First-principles data

1. amorphous InGaZnO4 of low density (4.75 g/cm³), Ga atom (bonded to 4 O; 2.83 Å from the defect) at interstitial H (charge -1; as a hydroxyl; nearest metals In at 2.7 Å, In at 2.8 Å, In at 2.8 Å, Ga at 2.8 Å and Ga at 2.9 Å): HSE06 on r2SCAN geometries (remark: such values missed their lab check; a learned potential made the glass; it may ionize in a larger cell; metals trap two of the electrons, and in HSE06 such forms are almost never as stable as charge +1; includes a lasting rearrangement of the glass; the sign means little, as η is near 1) ⁷¹Ga quadrupole coupling C_Q (eQV_zz/h) 17.3 MHz
2. a-Ga2O3, Ga atom (bonded to 4 O at 1.82 to 1.90 Å), sample 2, generated by quenching, no defect introduced: r2SCAN with semicore states (remark: such values missed their lab check; a learned potential made the glass; the sign means little, as η is near 1) ⁷¹Ga quadrupole coupling C_Q (eQV_zz/h) -9.3 MHz